Calculated properties

Compound; System; Method; Remark; Increase in s-electron count within the atomic sphere relative to the same atom without the defect
non-crystalline InGaZnO4; "In atom (with a share of the trapped electrons; neighbours O at 2.15, 2.21, 2.30 and 2.33 Å; nearest metal Zn at 2.58 Å; 1.74 Å from the defect) at an O vacancy (charge 0; the missing O was bonded to 2 In and 2 Zn; nearest metals In at 1.7 Å, Zn at 1.8 Å, In at 2.4 Å, Ga at 3.0 Å and Zn at 3.5 Å)"; DFT-r2SCAN; "a learned potential made the glass; includes a lasting rearrangement of the glass"; 0.16
amorphous In-Zn oxide (In:Zn = 1:3); "Zn atom (with a share of the trapped electrons; neighbours O at 1.95 and 1.96 Å; nearest metal In at 2.72 Å; 1.53 Å from the defect) at an O vacancy holding one H (charge -1; as H on metal; the missing O was bonded to 1 In and 3 Zn; nearest metals Zn at 1.5 Å, Zn at 2.0 Å, Zn at 2.1 Å, In at 2.1 Å and In at 3.5 Å)"; DFT-r2SCAN; "a learned potential made the glass; it may ionize in a larger cell; metals trap two of the electrons, and in HSE06 such forms are almost never as stable as charge +1"; 0.09